First-principles data

Q: What does GFN1-xTB (tight binding) give for B2NP [P-4m2] (-1.5% biaxial strain in the (110) plane)?
A: The strain-induced change in total energy is 6.311 meV atom⁻¹ and the average in-plane stress (tensile positive) is -7.847 GPa.

Task: estimate the r2SCAN+D3(BJ) result for InNbO4 [Pnc2] (+2.4% biaxial strain in the (001) plane, other dimensions held).
Answer: strain-induced change in total energy 17.61 meV atom⁻¹ and average in-plane stress (tensile positive) 9.260 GPa

Task: estimate the PET-OMat-S (machine-learned potential) result for Ti2PdNi3Al2 [P-4m2] (+3% shear strain between [001] and [100]).
Answer: strain-induced change in total energy 2.978 meV atom⁻¹ and shear component of the stress tensor 2.361 GPa

Task: estimate the r2SCAN result for SnS2 [Fd-3m] (-2.4% uniaxial strain along [001]).
Answer: strain-induced change in total energy 2.241 meV atom⁻¹ and uniaxial stress (tension positive) -1.251 GPa

Task: estimate the r2SCAN result for ordered Hf0.5Zr0.5O2 [P-4m2] (+1.5% shear strain between [001] and [110]).
Answer: strain-induced change in total energy 0.167 meV atom⁻¹ and shear component of the stress tensor 0.317 GPa

Q: What does r2SCAN give for Cd3Hg3Se2Te4 [Cm] (+1.2% uniaxial strain along [010])?
A: The strain-induced change in total energy is 0.577 meV atom⁻¹ and the uniaxial stress (tension positive) is 0.462 GPa.

Task: estimate the PBEsol result for ordered In0.8Ga0.2Sb [Imm2] (-2.4% biaxial strain in the (001) plane).
Answer: strain-induced change in total energy 7.823 meV atom⁻¹ and average in-plane stress (tensile positive) -1.617 GPa

Q: What does PBEsol give for Si [Ia-3] (+1.2% uniaxial strain along [111])?
A: The strain-induced change in total energy is 1.261 meV atom⁻¹ and the uniaxial stress (tension positive) is 1.891 GPa.

Task: estimate the rev-vdW-DF2 result for rhombohedral graphite (C) [R-3m] (-1.6% biaxial strain in the (0001) plane).
Answer: strain-induced change in total energy 18.61 meV atom⁻¹ and average in-plane stress (tensile positive) -21.55 GPa

Q: What does r2SCAN give for GeGa2O4 [Ama2] (+2% biaxial strain in the (010) plane, other dimensions held)?
A: The strain-induced change in total energy is 6.052 meV atom⁻¹ and the average in-plane stress (tensile positive) is 3.196 GPa.

Q: What does GFN1-xTB (tight binding) give for ordered Ge0.25Si0.75C [P-4m2] (-1.5% uniaxial strain along [001])?
A: The strain-induced change in total energy is 1.892 meV atom⁻¹ and the uniaxial stress (tension positive) is -3.485 GPa.

Task: estimate the PET-OMat-S (machine-learned potential) result for wurtzite-derived Mg2SbN3 (-0.8% uniaxial strain along [001]).
Answer: strain-induced change in total energy 0.401 meV atom⁻¹ and uniaxial stress (tension positive) -1.163 GPa